Computed values

Mg3P2 in P-3m1 by mBJ → reciprocal of the direction-averaged inverse hole effective mass 0.407 m_0
ZnLa2P2Te in P-6m2 by optB88-vdW → reciprocal of the direction-averaged inverse hole effective mass 0.490 m_0
La3ScAl2O9 in Cmmm by DFT (PBEsol) (remark: doubtful) → reciprocal of the direction-averaged inverse hole effective mass 0.972 m_0
BaSrZr2O6 in Fm-3m, under 16 GPa pressure by DFT (PBE) (remark: doubtful) → reciprocal of the direction-averaged inverse hole effective mass 1.209 m_0